Simulation summary

amorphous oxide of In and Zn in the atomic ratio 1:3, Zn atom (bonded to 4 O at 1.88 to 2.19 Å), defect-free, quenched sample 6 | r2SCAN with semicore states (remark: such values missed their lab check; a learned potential made the glass) | electric quadrupole interaction constant C_Q(⁶⁷Zn): 31.0 MHz
amorphous Ga-Zn oxide (Ga:Zn = 1:5), Zn atom (bonded to 4 O; 3.44 Å from the defect) at an O vacancy with one H 2.3 Å away (charge -1; as H on metal; the missing O was bonded to 2 Ga and 1 Zn; the metals nearest to the vacant site are Ga at 1.6 Å, Ga at 1.8 Å, Zn at 2.5 Å, Zn at 2.9 Å and Zn at 3.3 Å) | r²SCAN (remark: such values missed their lab check; a learned potential made the glass; metals trap two of the electrons, and in HSE06 such forms are almost never as stable as charge +1) | electric quadrupole interaction constant C_Q(⁶⁷Zn): -16.9 MHz | η (EFG): 0.84